Simulation summary

alpha-Sn (Fd-3m), (110) surface, 11.8 Å film, hydrogen-capped
functional: DFT-PBE
remark: doubtful: it includes the strain energy of another functional's geometry
surface energy relative to the bulk and H2 molecules: 0.480 J/m²

CdZnSeTe (R3m), Sb substituting for Zn, 1 in 7
functional: DFT-r2SCAN
remark: doubtful: the moment doesn't fit the electron count, so bands are partly filled on this k-mesh
net spin moment of the cell: 0.748 μB
largest spin moment on one atom: 0.194 μB

D019 Ti3In
functional: DFT-r2SCAN
remark: doubtful: it includes the strain energy of another functional's geometry
energy of formation: -0.18 eV per atom

In2Ga2Al2SbAs5 (C2)
functional: revPBE+D3(BJ)
theoretical band gap: 0.36 eV

CoPI (Pca21)
functional: rev-vdW-DF2
energy of formation: -0.18 eV per atom

C15 ZrMo2 (Fd-3m), niobium at the molybdenum position (Nb_{Mo}), 25% Nb
functional: DFT-PBEsol
density of states within about 0.4 eV of the Fermi level: 0.763 states/eV per atom

Cu4Zn (P-6m2), iron at the copper position (Fe_{Cu}) (site 4 of 5), 12.5% Fe
functional: DFT-PBE
remark: doubtful: the run may have ended in a false, metastable or unconverged electronic or spin state
density of states within about 0.4 eV of the Fermi level: 0.636 states/eV per atom
net spin moment of the cell: 0.000 μB
largest spin moment on one atom: 0.000 μB

ordered Ba0.5Ca0.5TiO3 (I-42m)
functional: DFT-HSE06
theoretical band gap: 3.48 eV